First-principles data

* Li4OI2 in I4/mmm, on the lattice of Li4OBr2: PBEsol softest optical mode frequency at q = 0 (negative if unstable) 87.27 cm⁻¹, average electronic part of the relative permittivity 4.867, n∞ (orientational average) 2.206, birefringence (ne − no) -0.008
* ordered Mg0.5Zn0.5O in #156: PBEsol softest optical mode frequency at q = 0 (negative if unstable) 130.8 cm⁻¹, orientation-averaged phonon thermal conductivity at room temperature 41.42 W/(m K), κL (⊥ c, 300 K) 46.11 W/(m K), lattice thermal conductivity in the c direction at room temperature 32.02 W/(m K), average lattice thermal conductivity of the isotopically pure crystal at room temperature 45.10 W/(m K)